Simulation summary

* M-type gadolinium orthotantalate (C2/c, no. 15): r2SCAN, with HSE06's ε∞ highest Γ-point phonon frequency including LO–TO splitting 832 cm^-1